First-principles data

r2SCAN meta-GGA gives a dilute Al solute in NiPdSi2 (Pmc21) a heat of solution of Al of -0.59 eV, a heat of solution of Al at saturation of 0.28 eV and a change of volume by one atom of Al of 1.2 Å³.

r2SCAN meta-GGA predicts that an isolated Al solute atom in Ta2Mo2C3 (C2/m) has a heat of solution of Al of 0.57 eV, a heat of solution of Al at saturation of 1.36 eV and a change of volume by one atom of Al of -3.1 Å³.